1. cubic diamond (C), H–N complex (H_i–N_C), charge +1, C3v symmetry, atom: the defect's H, with 1 N and 1 C as neighbours: r²SCAN bond angle N-H-C 180 degrees